Computed values

uncovered W(110) surface, reaction BH3 → BH2* + H* (dissociative adsorption), 1.13 nm² cell | rev-vdW-DF2//r²SCAN+rVV10 (remark: r2SCAN+rVV10 missed its lab check on barriers) | transition-state energy relative to the adsorbed state: 0.39 eV | ETS relative to separated reactants: -2.74 eV | activation energy of the reverse reaction: 0.37 eV
O vacancy with added F near the interface of SiO2 on the polar faces of 4H-SiC, 0.9 Å into the amorphous SiO2 from interface 1, the Si face, (0001), of 4H-SiC against SiO2 | TASK (remark: one site in one model; shallow levels aren't counted; the passivant doesn't stay bonded at the defect) | equilibrium defect charge at EF − EV = 0, referenced to the 4H-SiC valence band: 1 e | q at EF = E_CBM (4H-SiC): -1 e